Simulation summary

| compound | space group | system | functional | density of states within about 0.2 eV of the Fermi energy [states/eV per atom] |
|---|---|---|---|---|
| Au4La | I4/mmm, tetragonal | (001)-oriented surface, film thickness 9.7 Å | optB86b-vdW | 0.375 |